Within r²SCAN+D3(BJ), rhombohedral MgIn2Se4 (magnesium indium selenide) [R-3m] is found to have a calculated electronic band gap of 0.89 eV.
orthorhombic Au6Cu2Zn [Fmmm] was studied in r²SCAN+rVV10, where its calculated electronic band gap equals 0.00 eV.
Within HISS, rhombohedral MnCo2Al4 [R-3m] is found to have a calculated electronic band gap of 0.00 eV.
In the lab, GaAs (phase not stated) shows a band gap of 1.43 eV (E0 gap). 2H-gallium arsenide was studied in MN15, where its calculated electronic band gap equals 2.69 eV.
Within rVV10, triclinic C4H20B4Cl2N2O6 [P-1] (uniaxial strain ε = +0.8% along [010]) is found to have a calculated electronic band gap of 3.79 eV.
Within DFT-LDA, RuPdGe2Si2 [R-3m] is found to have a calculated electronic band gap of 0.00 eV.
Within HSE06+D3, trigonal In3Ga5Se5S3 [P3m1] (under 1 GPa pressure) is found to have a calculated electronic band gap of 1.68 eV.
trigonal CdAl2SnO6 [P-3m1] ((0001) plane strained biaxially by -1%) was studied in HSE06 hybrid DFT, where its calculated electronic band gap equals 0.52 eV.
Within DFT-LDA, C4Cl4S3 [P-1] is found to have a calculated electronic band gap of 1.54 eV.
SrPt4Sn [F-43m] (on the lattice of SrAu4Sn) was studied in DFT-LDA, where its calculated electronic band gap equals 0.00 eV.
Within r²SCAN+D3(BJ), trigonal Hf2TiS4Se2 [P-3m1] is found to have a calculated electronic band gap of 0.00 eV.
Measurements on UO3 (phase not stated) find a band gap of 2.3 eV. Within HSE06 hybrid DFT, eta-uranium trioxide is found to have a calculated electronic band gap of 4.02 eV.
Within rev-vdW-DF2, PbSrPBr [R3m] is found to have a calculated electronic band gap of 1.41 eV.
Within HSE06 hybrid DFT, rhombohedral TiBiO3 [R-3c] is found to have a calculated electronic band gap of 0.00 eV.
Within HSE06+D3(BJ), triclinic C6H8Cl6Cu2N4 [P-1] ((001) plane strained biaxially by -1.6%) (remark: not the ground state) is found to have a calculated electronic band gap of 2.50 eV.
Within OFR2, Ag2AlTlS4 [I-4] is found to have a calculated electronic band gap of 0.59 eV.
Within HSE06 hybrid DFT, orthorhombic Rb6O2ClBr [Cmmm] is found to have a calculated electronic band gap of 1.76 eV.
monoclinic Ag2CdSiS2Se2 [C2] (under biaxial strain of +1.6% in the (001) plane, other dimensions fixed) was studied in HSE06 hybrid DFT, where its calculated electronic band gap equals 1.68 eV.
Within vdW-DF3-opt1, rhombohedral KPdF6 [R-3m] (uniaxial strain ε = -3.6% along [1-100]) is found to have a calculated electronic band gap of 0.00 eV.
Experiment gives UCoGe (orthorhombic) a band gap of 0 eV (a metal, no gap). UCoGe [P63/mmc] was studied in PBEsol+SOC, where its calculated electronic band gap equals 0.00 eV.
monoclinic NiAgSn2 [P21/m] was studied in HSE12, where its calculated electronic band gap equals 0.00 eV.
trigonal In2TiF6 [P-3m1] (uniaxial strain ε = +2.4% along [1-100]) was studied in HSE06 hybrid DFT, where its calculated electronic band gap equals 3.97 eV.
Within HSE06 hybrid DFT, rhombohedral MnTeS2 [R-3m] ((0001) plane strained biaxially by +2%) is found to have a calculated electronic band gap of 0.00 eV.
Within Hartree-Fock, triclinic As2SnTeSe4 [P1] is found to have a calculated electronic band gap of 6.80 eV.